First-principles data

At the r²SCAN level, the complex of substitutional Cu_Mo with off-centre F_Mo in Mo (space group Im-3m) (separated by 2.38 Å, their lattice sites by 3.15 Å, no host atom adjacent to both, 4 Mo around F, 108-site supercell) shows a shortest fluorine-molybdenum distance of 2.29 Å and an off-centre shift of fluorine relative to its lattice site of 1.07 Å.